- wurtzite AlAs, using the GaAs cell parameters: HSEsol theoretical bandgap 2.37 eV [experimental value: unstrained AlAs (zincblende, F-43m): band gap 2.15 eV (300 K, indirect)]